DFT results

DFT (PBEsol) gives the (10-10) surface of TiCu2 (P63/mmc) (4.2 Å film) an electron work function of 3.88 eV.

DFT (r2SCAN) predicts that Nb2WMo8(001) (No. 12) (13.6-Å-thick slab) has an electron work function of 3.64 eV.

rVV10 gives a 2D sheet of TiMoSe4 (No. 12) (2-layer) an electron work function of 5.74 eV.

DFT (PBEsol) predicts that Mg2Ga(10-11) (No. 194) (10.6-Å-thick slab) has an electron work function of 3.80 eV.

DFT (PBEsol) gives a (11-20)-cut slab of Ti2SnN (≈8-Å-thick layer with the outermost Sn substituted by Ge, indices in the ordered crystal's lattice basis) an electron work function of 3.58 eV.

DFT (PBEsol) gives the (100) surface of Pd4AuIn (C2/m) (16.8 Å film) an electron work function of 4.62 eV.

DFT (PBEsol) predicts that a (11-20)-cut slab of In2AuCoSb2 (≈9-Å-thick layer with the outermost In substituted by Ga, indices in the ordered crystal's lattice basis) has an electron work function of 4.53 eV.

rev-vdW-DF2 predicts that a (110)-cut slab of Hf4C3N (roughly 11 Å in thickness, a {100} face of the cubic parent, outermost carbon substituted with silicon) has an electron work function of 4.71 eV.

HSE03 predicts that the (001) surface of Sc8Ta (I4/mmm) (4.5 Å film) has an electron work function of 2.96 eV.

r2SCAN+D3(BJ) gives the (11-20) surface of La2RhPtP2 (P-6m2) (8.3 Å film) an electron work function of 3.63 eV.

DFT (PBEsol) predicts that SrZrPd2(110) (No. 123) (4.8-Å-thick slab) has an electron work function of 2.94 eV.

SOGGA predicts that the (100) surface of YNbSi (P4/nmm) (7.9 Å film) has an electron work function of 3.57 eV.

DFT (PBEsol) predicts that LuScO2(11-20) (No. 166) (6.9-Å-thick slab) has an electron work function of 2.63 eV.

r2SCAN+SOC predicts that the (010) surface of Ca2AgGaN (P21/m) (7.2 Å film) has an electron work function of 2.76 eV.

DFT (r2SCAN) gives MgY8S4(101) (No. 87) (3.7-Å-thick slab) an electron work function of 3.13 eV.

DFT (PBEsol) gives a (11-20)-cut slab of Sc2AsSe (roughly 10 Å in thickness, a {110} face of the cubic parent, outermost scandium substituted with lutetium) an electron work function of 3.24 eV.

DFT (r2SCAN) gives the (001) surface of CaLa4Te5 (I4/mmm) (16.0 Å film) an electron work function of 2.94 eV.

DFT (r2SCAN) gives Hf4Rh3Zn(100) (No. 139) (11.6-Å-thick slab) (remark: doubtful: the cells may differ in a second way, such as a distortion that only some of them made, so their differences needn't come from the stated change) an electron work function of 4.14 eV.

hybrid DFT (HSE06) predicts that ScAg8Zn2(110) (No. 12) (11.9-Å-thick slab) has an electron work function of 4.00 eV.

DFT (PBEsol) predicts that TaMo2CN2(11-20) (No. 187) (8.7-Å-thick slab) has an electron work function of 4.49 eV.

SG4 gives a (001)-cut slab of BaIrAs2 (~11 Å thick, indexed on the ordered crystal's axes) an electron work function of 3.25 eV.

DFT (LDA) predicts that Mg5Zn4Al4(101) (No. 87) (7.6-Å-thick slab) has an electron work function of 4.01 eV.

HISS+SOC predicts that VTe4(100) (No. 124) (12.7-Å-thick slab) has an electron work function of 5.00 eV.

hybrid DFT (HSE06) predicts that a (010)-cut slab of MgIn3Sn2 (≈14-Å-thick layer with the outermost Sn substituted by Sb, indices in the ordered crystal's lattice basis) has an electron work function of 3.98 eV.

DFT (r2SCAN) gives the (100) surface of Ca3Ir2B (C2/c) (9.0 Å film) an electron work function of 3.09 eV.

HSE12s+SOC predicts that TiTaAlN(11-20) (No. 187) (4.5-Å-thick slab) has an electron work function of 3.71 eV.

vdW-DF3-opt2 predicts that the (11-20) surface of InAu2Sb (R-3m) (10.4 Å film) (remark: doubtful: the cell's symmetry or starting geometry may have kept it from a lower structure) has an electron work function of 4.71 eV.

r2SCAN+SOC gives Mg3Zn2In(110) (No. 123) (4.6-Å-thick slab) an electron work function of 3.93 eV.

DFT (PBEsol) gives the (11-20) surface of SrCu (R-3m) (6.4 Å film) an electron work function of 2.93 eV.

MS1 predicts that SrN(110) (No. 12) (9.0-Å-thick slab) has an electron work function of 2.19 eV.

DFT (PBEsol) predicts that HfAu5(100) (No. 12) (8.8-Å-thick slab) has an electron work function of 5.01 eV.

In experiments on InAs (F-43m), the work function is 4.9 eV (single crystal, (110) face, cleaved facet). vdW-DF-cx gives NaCl-type InAs(110) (16.0-Å-thick slab) an electron work function of 4.71 eV.